Formula, Symmetry, System, Theory, Remark, Result
P21/m AuAl(010) with one adsorbed O atom per cell, -, "160 Å² surface cell, cell with β = 92°", LAK + Boltzmann transport, the same calculation in r2SCAN missed its lab check on pure metals; includes a change of the whole surface's reconstruction; a wider cell would probably scatter more, "diffuseness 1 - p of electron scattering (share of drift momentum lost, 0 if specular) 0.429; added resistivity times thickness per surface of a thick film (averaged over current directions) 8.76 μΩ cm nm; added resistivity times thickness per surface of a thick film (current along [100]) 11.25 μΩ cm nm; added resistivity times thickness per surface of a thick film (current perpendicular to [100]) 6.25 μΩ cm nm; diffuse-scattering cross-section per defect 31.3 Å²; rise in resistivity times thickness over the clean surface's, scaled to one defect per nm² 6.39 μΩ cm nm"
amorphous InGaZnO4 of low density (5.24 g/cm³), -, "O atom (neighbours Ga at 1.79 Å (which has 4 O), Zn at 1.91 Å (4 O), Zn at 1.96 Å (4 O)), defect-free, quenched sample 1, 1 eV broadening, energy scale calibrated to ZnO's measured peak", r2SCAN with half a core hole, not checked against measurements; a learned potential made the glass, peak cross-section of the O K-edge absorption (1st of 2 peaks) 0.90 Mb; peak cross-section of the O K-edge absorption (2nd of 2 peaks) 1.31 Mb
Ru, P63/mmc, "step along [0001] on the (10-10) surface, unreconstructed, terrace ending in a close pair of planes, one layer high, from the vicinal (2-1-10) surface with terraces 4.0 Å wide, lowest-energy edge termination in PBEsol, whose least coordinated atom is Ru with 7 neighbours", RPBE on rescaled PBEsol geometries, such dipoles came out smaller than the few measured ones, step dipole moment per period (positive if it lowers the work function) 0.193 D
rutile SnO2, -, "Al incorporated on the Sn sublattice, charge +1, spin 1, about C1 symmetry, nucleus: Sn with 6 O at 2.03 to 2.25 Å, 2.25 Å from the atom with the most spin, mean of 2 alike", HSE, the isotropic part lacks core polarization, isotropic ¹¹⁹Sn hyperfine coupling a 51.7 MHz; axial ¹¹⁹Sn hyperfine coupling b (A∥ = a + 2b) 2.46 MHz
one additional C atom incorporated in an amorphous Ti42Si8N50 matrix, -, "in one cell, at the most stable site, with nearby atoms Si 1.84, Si 1.91, Ti 2.16, Ti 2.28, Ti 2.31, Ti 2.39 Å away", r²SCAN, a learned potential made the glass, vibrational frequency of C in the fixed host (lowest of three modes) 446 cm⁻¹; vibrational frequency of C in the fixed host (middle of three modes) 587 cm⁻¹; vibrational frequency of C in the fixed host (highest of three modes) 736 cm⁻¹
w-GaN:Er with Er at 8.33% of cation sites, -, "stress-free, Ga44Er4N48 SQS supercell, one configuration", r2SCAN+rVV10, -, mean Born effective charge of Ga (perpendicular to c) 2.66 e; mean Born effective charge of Ga (along c) 2.78 e; mean Born effective charge of Er (perpendicular to c) 2.99 e; mean Born effective charge of Er (along c) 3.31 e; mean Born effective charge of N (perpendicular to c) -2.68 e; mean Born effective charge of N (along c) -2.82 e
"Si(100)-(2×1), with one H on each dimer atom", -, "C atom (in C3H7O; bonded to 3 H and C; one of 2 alike) of reacted acetone (turned into C3H7O (with H from the slab, on Si)), coverage 0.85 per nm²", PBEsol ΔSCF on r2SCAN+rVV10 geometries, other products may be lower, "core-level C 1s binding energy (from the vacuum level of the adsorbate-free surface, calibrated to one measured line) 289.46 eV"
"aqueous conversion of [MoO3(C2H3O2)(OH)]²⁻ (trigonal bipyramidal, singlet, ligand bound by 1 carboxyl O) to [MoO3(C2H3O2)(OH)(H2O)]²⁻ (octahedral, singlet, ligand bound by 1 carboxyl O)", -, "balanced by liquid water; ligand, in any protonation state: acetate", ωB97M-V/SMD//B3LYP-D4 with 12 explicit outer waters and a learned potential's vibrations, not checked against measurements; unsure by about 10 kJ/mol; a species often fell apart among outer waters, standard Gibbs energy change at 25 °C 9.0 kJ/mol
tetragonal (P42/nmc) ZrO2 with Al on 6.25% of the cation sites and compensating vacancies on 1.56% of the O sites, -, "clamped to the polar phase's (111) plane at -1% biaxial strain, in its own lowest orientation, one quasi-random Zr30Al2O63 cell", GGA-PBEsol, not checked against measurements, shortest edge of the pseudocubic cell 5.049 Å; middle edge of the pseudocubic cell 5.056 Å; longest edge of the pseudocubic cell 5.192 Å
dissociation of adsorbed CHOH into adsorbed CH and adsorbed OH on the Ru/Si-terminated (110) surface of CsCl-type RuSi, -, -, RPBE//rev-vdW-DF2, not checked against measurements, reaction energy (each species adsorbed separately) -0.35 eV
diamond-cubic Ge, -, substitutional Na, HSE, this charge state isn't settled, "distance from the Na atom to its nearest neighbour, Ge (charge -1) 2.70 Å; displacement of the Na atom from the lattice site (charge -1) 1.32 Å; distance from the Na atom to its nearest neighbour, Ge (charge -2) 2.72 Å; displacement of the Na atom from the lattice site (charge -2) 1.25 Å; distance from the Na atom to its nearest neighbour, Ge (charge -3) 2.72 Å; displacement of the Na atom from the lattice site (charge -3) 1.27 Å"
β-Si3N4(0001) with 6.0 OH and 6.0 NH per nm², -, "reaction O-H* + Ru(tmm)(CO)3 → O-Ru(CO)3(tmm·H)* (Ru(tmm)(CO)3 = tricarbonyl(trimethylenemethane)ruthenium), 1.50 nm² cell", ωB97M-V//r2SCAN+rVV10, r2SCAN+rVV10 missed its lab check on barriers; a lower path may exist; the slab has a lower form, activation barrier (from the adsorbed state) 1.54 eV; transition-state energy (relative to the separated reactants) 0.83 eV